Relaxed structures from a DFT study of these cases:
- an O vacancy with added N near the interface of amorphous Al2O3 on bixbyite In2O3(001)
- an O vacancy near the interface of amorphous Al2O3 on bixbyite In2O3(001)

They can include metastable forms and reference structures, such as a clean host or a free molecule. Learned potentials proposed many of the starting structures, and made any amorphous part.

A periodic cell (Al44In48NO137, charge +5), relaxed in r2SCAN:
230
Lattice="10.1571 0 0 0 10.1571 0 0 0 26.5713" pbc="T T T"
O 6.481 4.108 0.075
O 8.808 6.31 0.059
O 3.807 9.52 0.268
In 2.666 7.87 1.027
In 7.772 2.656 1.15
In 10.156 4.844 1.129
In 0.151 9.853 1.064
In 5.234 0.546 1.233
In 2.639 2.688 1.191
In 7.589 7.742 1.208
In 5.348 5.437 1.357
O 1.222 6.377 1.995
O 9.256 1.228 2.059
O 4.093 4.013 2.124
O 6.256 9.082 2.126
O 3.979 6.795 2.344
O 1.658 9.183 2.392
O 3.593 1.301 2.503
O 8.654 4.084 2.503
O 9.053 8.653 2.471
O 6.427 1.722 2.6
O 1.288 3.628 2.553
O 6.781 6.331 2.565
In 7.764 0.098 3.337
In 2.611 5.216 3.299
In 0.432 7.707 3.624
In 9.921 2.649 3.68
In 4.84 2.651 3.745
In 5.475 7.75 3.704
In 2.609 0.131 4.005
In 7.735 5.183 4.101
O 3.931 8.694 4.749
O 8.687 1.243 4.843
O 1.292 1.686 4.785
O 6.369 3.64 4.813
O 1.657 6.322 4.821
O 9.056 6.769 4.787
O 3.592 4.102 4.854
O 6.732 9.162 4.853
O 4.038 1.302 5.244
O 6.255 6.401 5.243
O 1.185 9.07 5.172
O 9.152 3.983 5.26
In 0.087 0.444 6.191
In 7.706 2.65 6.22
In 2.622 2.663 6.201
In 5.152 4.86 6.228
In 0.093 5.54 6.211
In 2.597 7.737 6.198
In 7.695 7.735 6.199
In 5.155 9.927 6.202
O 6.266 1.316 7.154
O 1.208 4.001 7.187
O 4.024 6.394 7.189
O 9.121 9.066 7.152
O 1.653 1.226 7.529
O 3.578 9.152 7.525
O 9.043 1.666 7.614
O 3.952 3.618 7.639
O 6.72 4.079 7.558
O 8.649 6.303 7.55
O 1.267 6.759 7.619
O 6.339 8.684 7.618
In 7.683 0.103 8.35
In 2.617 5.189 8.4
In 0.431 2.643 8.704
In 5.496 2.66 8.736
In 4.795 7.734 8.729
In 9.852 7.711 8.725
In 2.604 0.104 9.055
In 7.677 5.205 9.084
O 9.053 3.629 9.804
O 1.24 8.674 9.828
O 6.72 1.216 9.889
O 3.96 1.68 9.9
O 6.321 6.779 9.912
O 8.599 9.122 9.91
O 1.658 4.079 9.98
O 3.572 6.289 9.973
O 1.197 1.3 10.289
O 6.28 4.021 10.332
O 3.994 9.07 10.298
O 9.087 6.393 10.366
In 5.164 0.43 11.222
In 7.737 2.635 11.171
In 0.077 4.82 11.223
In 2.58 7.702 11.22
In 0.001 9.928 11.161
In 2.606 2.615 11.269
In 5.183 5.583 11.315
In 7.611 7.746 11.301
O 9.12 1.285 12.197
O 4.039 4.051 12.231
O 6.168 9.066 12.293
O 1.115 6.313 12.399
O 1.521 9.076 12.521
O 6.38 1.75 12.558
O 8.733 4.044 12.572
O 8.955 8.73 12.649
O 3.599 1.238 12.75
O 1.333 3.496 12.78
O 6.699 6.311 12.845
O 3.9 6.846 12.752
In 7.598 0.105 13.419
In 2.615 5.17 13.416
In 4.936 2.733 13.637
In 0.227 7.701 13.715
In 9.884 2.587 13.773
In 2.603 10 13.947
In 5.391 7.681 14.031
In 8.085 5.266 14.093
O 8.453 1.485 14.81
O 3.484 3.659 14.901
O 8.847 6.973 15.04
O 6.811 8.957 14.971
O 6.722 3.863 15.052
O 4.087 9.195 15.118
O 1.373 1.215 15.185
O 5.64 1.496 15.255
O 9.62 4.181 15.27
O 2.274 6.093 15.312
O 1.316 8.586 15.271
O 5.064 6.059 15.628
Al 7.176 2.226 15.663
Al 2.447 2.535 15.793
Al 8.082 8.314 15.972
Al 4.812 0.261 16.123
Al 3.466 5.135 16.288
Al 6.081 4.861 16.356
Al 0.692 9.915 16.372
O 9.214 9.479 16.481
Al 1.902 7.329 16.557
Al 0.281 4.659 16.717
O 1.868 3.88 16.765
O 3.431 1.394 16.86
O 4.752 4.072 17.23
O 7.269 2.242 17.446
O 7.554 5.031 17.39
O 0.469 6.365 17.383
O 7.256 7.806 17.491
O 1.87 8.861 17.595
O 5.7 10.064 17.583
O 3.163 6.298 17.717
O 0.721 0.987 17.828
Al 2.408 1.226 18.286
O 9.769 3.818 18.307
Al 7.995 3.552 18.419
Al 7.647 6.423 18.465
Al 5.961 8.54 18.53
Al 6.669 1.003 18.633
Al 4.248 3.276 18.666
O 2.538 2.818 19.015
O 4.285 8.2 19.042
O 9.682 9.533 19.049
Al 0.5 6.599 19.133
N 10.072 0.423 19.183
Al 4.177 6.401 19.212
Al 2.634 8.739 19.174
O 6.083 6.549 19.282
Al 0.992 3.626 19.441
O 5.223 1.944 19.532
O 2.971 0.261 19.603
O 6.925 4.106 19.722
O 8.929 6.7 19.705
O 6.829 9.635 19.684
O 7.912 1.818 19.833
O 4.238 4.601 19.814
O 1.269 5.257 19.97
O 1.581 7.66 20.105
Al 5.984 5.382 20.731
Al 4.228 0.849 20.792
Al 6.585 2.724 20.869
O 0.463 2.752 20.919
O 4.416 6.504 21.136
Al 9.056 2.04 21.233
Al 7.406 9.882 21.331
Al 3.824 3.945 21.481
Al 8.559 6.716 21.538
O 3.329 2.208 21.636
Al 1.609 6.119 21.611
O 6.004 0.982 21.752
O 5.524 3.889 21.843
O 3.85 9.499 21.821
O 8.973 0.402 21.912
O 7.269 5.65 21.892
O 7.593 8.244 21.964
O 7.902 2.998 22.088
O 2.339 4.49 22.18
O 10.048 5.973 22.207
Al 4.011 7.746 22.306
Al 1.607 2.715 22.358
O 1.355 0.927 22.775
O 2.394 7.25 22.797
Al 2.901 0.138 23.098
Al 7.029 4.196 23.209
Al 10.052 0.054 23.376
Al 5.779 1.149 23.593
Al 6.847 8.15 23.616
Al 10.046 4.945 23.734
O 5.136 7.677 23.667
O 0.704 3.305 23.829
O 0.048 8.549 23.907
O 4.098 1.003 24.043
O 6.884 9.935 24.039
O 6.195 2.729 24.158
O 8.452 4.629 24.28
O 6.12 5.326 24.256
O 7.973 7.242 24.526
Al 1.716 7.809 24.53
O 2.519 9.388 24.498
O 9.403 1.055 24.71
O 0.927 6.015 24.688
Al 4.854 6.348 24.98
O 4.018 4.619 25.247
Al 7.925 0.344 25.436
Al 2.377 5.227 25.444
Al 0.346 2.43 25.452
Al 7.458 5.661 25.458
Al 9.443 7.747 25.465
Al 5.248 3.321 25.56
O 3.139 6.881 25.556
Al 3.193 0.526 25.673
O 1.569 1.287 26.248
O 6.01 6.728 26.35
O 0.89 8.184 26.281
O 8.578 9.123 26.324
O 4.211 2.043 26.369
O 1.629 4.033 26.423
O 6.856 1.173 26.477
O 9.377 3.212 26.511

A periodic cell (Al44In48NO137, charge +4, net moment 1 μB), relaxed in r2SCAN:
230
Lattice="10.1571 0 0 0 10.1571 0 0 0 26.5713" pbc="T T T"
O 8.805 6.324 0.043
O 6.473 4.117 0.068
O 3.817 9.544 0.264
In 2.678 7.891 1.02
In 0.16 9.867 1.048
In 7.781 2.683 1.141
In 0.011 4.87 1.118
In 5.245 0.569 1.225
In 2.654 2.705 1.181
In 7.596 7.76 1.193
In 5.354 5.457 1.337
O 1.228 6.396 1.998
O 9.271 1.246 2.051
O 4.104 4.034 2.118
O 6.264 9.1 2.121
O 3.99 6.815 2.341
O 1.669 9.205 2.389
O 3.608 1.323 2.499
O 1.302 3.646 2.549
O 8.667 4.106 2.496
O 9.061 8.67 2.466
O 6.441 1.742 2.602
O 6.788 6.348 2.552
In 7.778 0.117 3.326
In 2.621 5.235 3.292
In 0.446 7.731 3.618
In 4.856 2.674 3.737
In 9.937 2.668 3.669
In 5.489 7.769 3.696
In 2.623 0.152 3.998
In 7.75 5.206 4.091
O 3.949 8.717 4.744
O 8.705 1.261 4.834
O 1.309 1.707 4.778
O 6.386 3.663 4.804
O 3.61 4.125 4.844
O 1.674 6.347 4.817
O 9.071 6.792 4.781
O 6.75 9.182 4.848
O 4.055 1.323 5.238
O 9.168 4.006 5.249
O 6.273 6.425 5.235
O 1.201 9.093 5.168
In 0.104 0.468 6.188
In 2.64 2.686 6.194
In 7.727 2.671 6.212
In 5.171 4.883 6.22
In 0.11 5.565 6.205
In 2.615 7.762 6.194
In 7.712 7.758 6.198
In 5.173 9.948 6.2
O 6.291 1.335 7.142
O 1.228 4.025 7.163
O 4.045 6.421 7.179
O 9.142 9.087 7.154
O 1.672 1.246 7.524
O 6.745 4.103 7.543
O 8.671 6.327 7.543
O 3.594 9.175 7.522
O 9.065 1.688 7.607
O 3.977 3.644 7.622
O 1.283 6.79 7.614
O 6.355 8.708 7.615
In 7.708 0.121 8.355
In 2.639 5.217 8.388
In 0.457 2.666 8.7
In 5.522 2.682 8.725
In 9.873 7.733 8.733
In 4.81 7.758 8.736
In 2.621 0.125 9.057
In 7.704 5.223 9.077
O 9.081 3.654 9.79
O 6.743 1.239 9.876
O 3.981 1.7 9.861
O 1.681 4.099 9.934
O 6.35 6.802 9.9
O 1.259 8.693 9.857
O 8.627 9.139 9.918
O 3.585 6.322 9.965
O 1.22 1.31 10.29
O 6.308 4.039 10.311
O 4.003 9.091 10.3
O 9.112 6.407 10.356
In 5.183 0.456 11.215
In 2.64 2.645 11.246
In 7.774 2.654 11.162
In 0.11 4.845 11.228
In 2.591 7.731 11.247
In 0.029 9.934 11.192
In 5.21 5.603 11.295
In 7.647 7.753 11.316
O 9.144 1.298 12.185
O 4.074 4.068 12.195
O 6.199 9.082 12.261
O 1.111 6.381 12.417
O 6.42 1.771 12.539
O 8.751 4.049 12.56
O 1.536 9.083 12.611
O 3.66 1.26 12.687
O 1.329 3.6 12.664
O 3.921 6.851 12.719
O 8.991 8.734 12.678
O 6.713 6.322 12.832
In 7.616 0.12 13.405
In 2.628 5.19 13.373
In 4.98 2.761 13.614
In 9.953 2.572 13.768
In 0.264 7.74 13.816
In 5.366 7.7 14.004
In 2.562 10.144 13.978
In 8.102 5.261 14.082
O 8.491 1.439 14.821
O 1.456 1.561 14.768
O 3.551 3.733 14.859
O 6.761 8.983 14.935
O 8.799 6.998 15.04
O 6.755 3.852 15.06
O 4.042 9.236 15.07
O 5.679 1.506 15.222
O 9.593 4.145 15.254
O 2.288 6.123 15.255
O 1.234 8.595 15.544
O 5.073 6.062 15.582
Al 7.222 2.204 15.671
Al 2.485 2.589 15.712
Al 7.929 8.259 15.99
Al 4.798 0.295 16.067
Al 3.485 5.128 16.225
Al 6.084 4.872 16.331
Al 1.823 7.152 16.625
O 1.893 3.894 16.701
Al 0.256 4.535 16.721
O 3.441 1.426 16.771
O 8.946 9.332 16.825
Al 0.45 9.529 16.872
O 4.772 4.067 17.206
O 0.391 6.201 17.345
O 7.55 5.04 17.379
O 6.991 7.691 17.408
O 7.297 2.194 17.478
O 5.637 10.051 17.533
O 0.841 0.856 17.652
O 3.143 6.221 17.678
O 1.423 8.358 18.027
Al 2.381 1.243 18.202
Al 7.992 3.582 18.342
O 9.763 3.696 18.281
Al 7.6 6.447 18.457
Al 5.791 8.514 18.474
Al 6.645 0.925 18.619
Al 4.234 3.243 18.621
O 2.51 2.821 18.973
O 4.139 8.127 19.018
Al 0.55 6.748 19.059
Al 4.125 6.334 19.208
O 6.032 6.468 19.287
Al 0.975 3.642 19.441
Al 2.529 8.737 19.406
O 3.045 0.261 19.488
O 5.22 1.93 19.503
O 8.923 6.73 19.647
O 9.487 9.421 19.613
O 6.985 3.994 19.722
O 6.613 9.544 19.672
N 0.201 0.005 19.783
O 4.245 4.549 19.789
O 1.238 5.3 19.892
O 7.833 1.516 20.009
O 1.588 7.604 20.39
Al 4.236 0.83 20.749
Al 5.987 5.319 20.704
Al 6.57 2.644 20.878
O 0.437 2.77 20.924
O 4.367 6.445 21.134
Al 7.474 9.945 21.169
Al 9.06 2.011 21.281
Al 3.813 3.929 21.456
Al 8.56 6.73 21.482
O 3.314 2.186 21.608
Al 1.594 6.146 21.587
O 5.949 0.965 21.756
O 5.521 3.864 21.823
O 3.766 9.463 21.765
O 7.267 5.658 21.855
O 7.638 8.294 21.902
O 8.954 0.426 22.052
O 7.892 2.995 22.083
O 2.315 4.476 22.127
O 10.033 5.977 22.2
Al 1.598 2.723 22.345
Al 3.998 7.71 22.296
O 1.353 0.944 22.798
O 2.428 7.181 22.886
Al 2.899 0.143 23.078
Al 7.032 4.197 23.185
Al 10.062 0.067 23.427
Al 6.88 8.193 23.549
Al 5.786 1.142 23.577
O 5.165 7.689 23.627
Al 10.043 4.963 23.72
O 0.71 3.323 23.834
O 0.068 8.554 23.926
O 4.103 0.997 24.026
O 6.2 2.726 24.149
O 6.875 9.943 24.075
O 6.119 5.322 24.24
O 8.449 4.638 24.267
O 7.972 7.263 24.497
Al 1.73 7.815 24.534
O 2.522 9.402 24.494
O 0.901 6.028 24.717
O 9.423 1.06 24.773
Al 4.86 6.37 24.948
O 4.01 4.633 25.202
Al 7.923 0.346 25.446
Al 2.377 5.245 25.429
Al 7.461 5.689 25.424
Al 9.452 7.746 25.45
Al 0.357 2.45 25.457
Al 5.249 3.347 25.529
O 3.148 6.892 25.578
Al 3.207 0.541 25.656
O 1.587 1.31 26.252
O 6.012 6.739 26.328
O 0.897 8.201 26.295
O 8.583 9.119 26.323
O 4.223 2.063 26.352
O 1.648 4.057 26.43
O 6.877 1.182 26.502
O 9.391 3.244 26.513

A periodic cell (Al44In48NO137, charge +5), relaxed in r2SCAN:
230
Lattice="10.1571 0 0 0 10.1571 0 0 0 26.5713" pbc="T T T"
O 6.473 4.102 0.063
O 8.804 6.297 0.063
O 3.804 9.524 0.264
In 2.672 7.869 1.035
In 7.776 2.651 1.131
In 0.005 4.838 1.122
In 0.149 9.844 1.059
In 5.235 0.545 1.221
In 2.637 2.683 1.186
In 7.59 7.738 1.2
In 5.348 5.433 1.355
O 1.218 6.378 2.006
O 9.257 1.223 2.052
O 4.094 4.009 2.12
O 6.255 9.08 2.12
O 3.981 6.792 2.354
O 1.658 9.185 2.393
O 3.595 1.3 2.497
O 8.653 4.078 2.49
O 9.051 8.65 2.469
O 6.429 1.722 2.587
O 1.289 3.622 2.56
O 6.782 6.33 2.561
In 7.763 0.098 3.327
In 2.607 5.214 3.297
In 0.433 7.707 3.622
In 9.919 2.647 3.672
In 4.842 2.652 3.735
In 5.475 7.751 3.699
In 2.608 0.134 4
In 7.738 5.183 4.091
O 8.686 1.242 4.837
O 1.29 1.686 4.785
O 6.37 3.642 4.804
O 3.594 4.104 4.849
O 1.659 6.324 4.826
O 9.056 6.772 4.785
O 3.933 8.699 4.75
O 6.733 9.166 4.849
O 4.038 1.307 5.24
O 6.258 6.404 5.239
O 1.185 9.073 5.173
O 9.152 3.986 5.253
In 0.086 0.449 6.187
In 2.621 2.668 6.193
In 7.707 2.653 6.21
In 5.151 4.865 6.216
In 0.092 5.546 6.206
In 2.597 7.743 6.195
In 7.694 7.74 6.193
In 5.154 9.931 6.197
O 6.267 1.319 7.146
O 1.208 4.007 7.178
O 4.027 6.402 7.186
O 9.121 9.071 7.155
O 1.652 1.233 7.533
O 6.721 4.085 7.546
O 8.651 6.312 7.546
O 3.575 9.16 7.53
O 9.043 1.671 7.611
O 3.95 3.625 7.631
O 1.266 6.772 7.622
O 6.338 8.691 7.617
In 7.685 0.107 8.347
In 2.618 5.199 8.387
In 0.432 2.651 8.698
In 5.495 2.665 8.719
In 4.792 7.745 8.728
In 9.851 7.722 8.725
In 2.601 0.113 9.058
In 7.674 5.216 9.071
O 9.056 3.645 9.791
O 6.716 1.223 9.877
O 3.961 1.689 9.895
O 6.323 6.792 9.911
O 1.233 8.684 9.855
O 8.601 9.134 9.92
O 1.658 4.092 9.963
O 3.566 6.303 9.967
O 1.198 1.305 10.303
O 6.276 4.029 10.313
O 3.982 9.08 10.309
O 9.084 6.407 10.359
In 7.734 2.645 11.144
In 5.168 0.442 11.213
In 0.08 4.846 11.208
In 2.569 7.708 11.224
In 0 9.931 11.18
In 2.615 2.638 11.255
In 5.18 5.59 11.293
In 7.622 7.753 11.309
O 9.105 1.294 12.184
O 4.043 4.064 12.218
O 6.173 9.075 12.276
O 1.095 6.347 12.414
O 6.39 1.764 12.547
O 8.714 4.07 12.54
O 1.518 9.07 12.587
O 1.325 3.545 12.734
O 3.888 6.845 12.733
O 8.97 8.736 12.687
O 3.608 1.267 12.754
O 6.687 6.315 12.839
In 7.582 0.109 13.415
In 2.604 5.191 13.402
In 4.96 2.765 13.632
In 9.874 2.624 13.712
In 0.259 7.724 13.791
In 5.358 7.657 14.019
In 2.631 10.031 13.951
In 8.068 5.272 14.083
O 8.499 1.474 14.816
O 3.482 3.694 14.866
O 1.286 1.332 15.004
O 6.709 3.852 15.045
O 8.825 6.991 15.03
O 6.733 8.955 14.956
O 4.071 9.168 15.097
O 5.676 1.469 15.216
O 9.556 4.148 15.245
O 2.243 6.166 15.291
O 1.277 8.72 15.478
O 5.058 6.048 15.619
Al 7.197 2.218 15.654
Al 2.438 2.549 15.726
Al 7.995 8.294 15.95
Al 0.402 0.054 16.084
Al 4.848 0.226 16.074
Al 3.439 5.153 16.258
Al 6.068 4.845 16.363
O 9.045 9.549 16.401
Al 1.74 7.266 16.631
O 3.404 1.347 16.736
O 1.825 3.864 16.689
Al 0.203 4.562 16.721
O 4.73 4.044 17.205
O 0.347 6.223 17.348
O 7.243 2.213 17.439
O 7.547 5.014 17.397
O 7.23 7.798 17.488
O 5.662 10.026 17.576
O 0.82 0.811 17.651
O 3.136 6.223 17.71
Al 2.41 1.198 18.201
O 1.478 8.263 18.155
O 9.747 3.694 18.285
Al 7.972 3.517 18.42
Al 7.694 6.428 18.461
Al 5.904 8.493 18.545
Al 6.627 0.973 18.628
Al 4.222 3.271 18.652
O 2.508 2.794 18.939
O 9.241 9.658 18.857
Al 0.63 6.767 19.069
O 4.213 8.15 19.053
N 0.137 9.927 19.063
Al 4.156 6.352 19.197
O 6.088 6.541 19.263
Al 0.982 3.65 19.421
O 2.981 0.246 19.536
O 5.201 1.935 19.512
Al 2.593 8.683 19.474
O 6.917 4.084 19.722
O 8.984 6.788 19.684
O 6.719 9.614 19.71
O 7.888 1.772 19.834
O 4.221 4.579 19.805
O 1.255 5.297 19.899
O 1.622 7.603 20.493
Al 5.995 5.382 20.728
Al 4.215 0.839 20.762
O 0.453 2.716 20.878
Al 6.569 2.707 20.866
O 4.445 6.471 21.146
Al 9.039 2.028 21.224
Al 7.38 9.871 21.328
Al 3.819 3.943 21.478
Al 8.593 6.713 21.508
O 3.32 2.196 21.604
Al 1.592 6.129 21.626
O 5.975 0.973 21.749
O 5.522 3.885 21.837
O 3.787 9.451 21.771
O 8.971 0.38 21.881
O 7.298 5.642 21.868
O 7.603 8.234 21.957
O 7.889 2.978 22.084
O 2.309 4.462 22.134
O 10.042 5.94 22.228
Al 1.594 2.701 22.33
Al 4.008 7.695 22.328
O 1.349 0.909 22.755
O 2.458 7.135 22.927
Al 2.89 0.114 23.083
Al 7.029 4.193 23.2
Al 10.049 0.025 23.35
Al 5.776 1.143 23.588
Al 6.861 8.134 23.606
Al 10.041 4.931 23.749
O 5.147 7.685 23.675
O 0.704 3.288 23.821
O 0.061 8.528 23.899
O 4.093 0.982 24.016
O 6.888 9.927 24.02
O 6.186 2.724 24.149
O 6.121 5.33 24.242
O 8.444 4.606 24.285
O 7.98 7.228 24.526
O 2.517 9.379 24.495
Al 1.73 7.793 24.551
O 9.397 1.03 24.684
O 0.896 6.005 24.735
Al 4.85 6.347 24.976
O 4.007 4.617 25.204
Al 7.925 0.322 25.424
Al 0.328 2.39 25.422
Al 5.236 3.325 25.542
Al 2.376 5.232 25.453
Al 7.455 5.651 25.455
Al 9.456 7.721 25.46
O 3.144 6.875 25.608
Al 3.191 0.522 25.66
O 1.567 1.285 26.229
O 4.208 2.041 26.349
O 6.009 6.717 26.347
O 0.891 8.185 26.288
O 8.582 9.107 26.314
O 6.863 1.159 26.466
O 9.393 3.193 26.499
O 1.652 4.056 26.46

A periodic cell (Al44In48NO137, charge +4, net moment 1 μB), relaxed in r2SCAN:
230
Lattice="10.1571 0 0 0 10.1571 0 0 0 26.5713" pbc="T T T"
O 8.812 6.308 0.048
O 6.48 4.106 0.061
O 3.808 9.551 0.265
In 2.68 7.887 1.022
In 7.793 2.67 1.122
In 0.022 4.864 1.123
In 0.148 9.844 1.058
In 5.245 0.569 1.216
In 2.652 2.708 1.178
In 7.59 7.746 1.185
In 5.352 5.443 1.334
O 1.217 6.401 2.025
O 9.268 1.231 2.051
O 4.11 4.026 2.133
O 6.257 9.09 2.113
O 3.986 6.804 2.338
O 1.663 9.198 2.393
O 3.601 1.317 2.497
O 8.665 4.091 2.487
O 9.049 8.656 2.47
O 6.44 1.736 2.594
O 1.301 3.631 2.574
O 6.784 6.337 2.551
In 7.764 0.106 3.321
In 2.614 5.225 3.295
In 0.435 7.716 3.623
In 4.847 2.661 3.735
In 9.927 2.653 3.669
In 5.479 7.759 3.688
In 2.613 0.142 3.995
In 7.739 5.189 4.084
O 3.935 8.701 4.745
O 8.69 1.247 4.834
O 1.293 1.687 4.787
O 6.374 3.649 4.806
O 1.663 6.327 4.831
O 9.057 6.775 4.784
O 6.735 9.169 4.845
O 3.596 4.109 4.854
O 4.041 1.31 5.239
O 9.152 3.99 5.25
O 6.256 6.408 5.231
O 1.189 9.077 5.172
In 0.087 0.45 6.186
In 2.622 2.669 6.194
In 7.709 2.655 6.209
In 5.154 4.868 6.218
In 0.093 5.547 6.205
In 2.599 7.744 6.195
In 7.693 7.741 6.191
In 5.155 9.93 6.195
O 6.27 1.318 7.142
O 1.205 4.005 7.176
O 4.027 6.401 7.186
O 9.12 9.07 7.151
O 1.652 1.231 7.531
O 6.721 4.083 7.545
O 8.647 6.308 7.542
O 3.576 9.159 7.525
O 9.043 1.669 7.609
O 3.952 3.625 7.63
O 1.264 6.77 7.62
O 6.336 8.688 7.614
In 7.684 0.104 8.351
In 2.615 5.196 8.39
In 0.43 2.647 8.703
In 5.493 2.66 8.722
In 4.791 7.741 8.735
In 9.846 7.715 8.726
In 2.594 0.105 9.059
In 7.673 5.209 9.076
O 9.048 3.634 9.793
O 1.23 8.675 9.847
O 6.711 1.219 9.874
O 3.954 1.683 9.885
O 6.32 6.781 9.906
O 8.598 9.121 9.914
O 1.653 4.083 9.957
O 3.563 6.296 9.966
O 1.191 1.294 10.297
O 6.27 4.021 10.311
O 3.973 9.072 10.302
O 9.082 6.394 10.354
In 5.155 0.435 11.217
In 7.725 2.637 11.159
In 0.074 4.83 11.22
In 2.561 7.698 11.23
In 10.153 9.916 11.185
In 2.608 2.625 11.258
In 5.176 5.579 11.303
In 7.618 7.738 11.316
O 9.097 1.281 12.175
O 4.036 4.05 12.223
O 6.171 9.065 12.251
O 1.087 6.34 12.413
O 6.367 1.754 12.545
O 8.707 4.053 12.547
O 1.513 9.057 12.578
O 3.594 1.242 12.735
O 1.303 3.538 12.712
O 3.881 6.832 12.726
O 8.97 8.721 12.677
O 6.681 6.298 12.83
In 7.573 0.093 13.415
In 2.591 5.172 13.404
In 4.932 2.737 13.649
In 9.876 2.593 13.728
In 0.253 7.718 13.809
In 5.338 7.647 14.023
In 2.59 10.032 13.966
In 8.061 5.252 14.092
O 8.457 1.475 14.791
O 3.429 3.642 14.864
O 6.742 8.916 14.911
O 1.266 1.315 14.971
O 8.813 6.972 15.025
O 6.702 3.833 15.052
O 4.061 9.188 15.093
O 5.655 1.463 15.231
O 9.558 4.131 15.25
O 2.225 6.145 15.275
O 1.269 8.71 15.473
O 5.019 6.017 15.57
Al 7.181 2.195 15.676
Al 2.38 2.51 15.769
Al 7.984 8.287 15.946
Al 4.776 0.262 16.102
Al 0.397 0.017 16.195
Al 6.033 4.843 16.34
Al 3.399 5.1 16.252
O 9.012 9.541 16.412
Al 1.754 7.25 16.631
O 1.827 3.877 16.701
Al 0.208 4.572 16.719
O 3.396 1.363 16.779
O 4.727 4.009 17.185
O 0.333 6.23 17.326
O 7.518 5.037 17.361
O 7.275 2.191 17.471
O 7.163 7.78 17.451
O 5.65 10.021 17.546
O 0.813 0.946 17.595
O 3.149 6.18 17.684
O 1.501 8.246 18.106
Al 2.343 1.204 18.241
Al 7.972 3.579 18.342
O 9.738 3.725 18.286
Al 7.669 6.447 18.441
Al 5.841 8.479 18.506
Al 6.628 0.925 18.632
Al 4.217 3.232 18.635
O 2.501 2.809 18.969
Al 0.602 6.828 19.039
O 4.172 8.118 19.037
Al 4.132 6.326 19.186
O 6.067 6.492 19.242
O 9.423 9.449 19.309
Al 0.978 3.68 19.425
Al 2.549 8.704 19.435
O 3.021 0.244 19.524
O 5.209 1.92 19.503
N 0.101 0.043 19.578
O 6.971 4.01 19.715
O 8.958 6.737 19.659
O 6.608 9.554 19.699
O 4.26 4.548 19.787
O 1.269 5.341 19.867
O 7.823 1.55 19.975
O 1.586 7.644 20.487
Al 6.001 5.34 20.693
Al 4.241 0.821 20.753
Al 6.58 2.655 20.877
O 0.449 2.781 20.905
O 4.418 6.443 21.129
Al 9.073 2.001 21.228
Al 7.459 9.932 21.195
Al 3.83 3.935 21.46
Al 8.588 6.722 21.473
O 3.33 2.187 21.611
Al 1.596 6.154 21.589
O 5.965 0.968 21.758
O 5.538 3.869 21.825
O 7.287 5.655 21.848
O 3.796 9.457 21.781
O 7.648 8.281 21.908
O 8.981 0.402 21.986
O 7.916 2.982 22.07
O 2.321 4.474 22.112
O 10.045 5.958 22.21
Al 1.607 2.722 22.328
Al 4.017 7.698 22.294
O 1.36 0.938 22.782
O 2.467 7.147 22.913
Al 2.908 0.141 23.075
Al 7.051 4.19 23.173
Al 10.07 0.037 23.379
Al 6.892 8.167 23.547
Al 5.792 1.136 23.576
O 5.18 7.676 23.629
Al 10.059 4.952 23.727
O 0.733 3.314 23.841
O 0.082 8.537 23.915
O 4.109 0.998 24.027
O 6.216 2.716 24.145
O 6.88 9.926 24.059
O 6.136 5.309 24.24
O 8.464 4.618 24.269
O 7.986 7.246 24.501
Al 1.749 7.812 24.53
O 2.525 9.404 24.491
O 9.412 1.027 24.726
O 0.902 6.029 24.728
Al 4.871 6.36 24.939
O 4.012 4.631 25.167
Al 7.924 0.316 25.431
Al 0.323 2.389 25.407
Al 2.391 5.261 25.434
Al 7.473 5.67 25.425
Al 9.471 7.722 25.445
Al 5.253 3.349 25.511
Al 3.208 0.548 25.649
O 3.166 6.899 25.587
O 1.594 1.332 26.221
O 6.02 6.725 26.328
O 0.905 8.198 26.297
O 8.593 9.1 26.316
O 4.233 2.069 26.351
O 6.892 1.16 26.494
O 9.429 3.216 26.505
O 1.701 4.148 26.521
